GGA-PBEsol gives the (110) surface of Ti3Al7 (C2/m) (11.2 Å film) a WF of 4.05 eV.

r2SCAN+SOC gives CaCuAsF (P4/nmm) a calculated bandgap energy of 0.00 eV.

rVV10 predicts that HfTiSnS6 (Cm) has an electron effective mass of 0.68 m_e.

HSE predicts that Sr2Ir3CuGa4 (P-4m2) has an average DOS within approximately ±0.4 eV of the Fermi level of 0.368 states/eV per atom.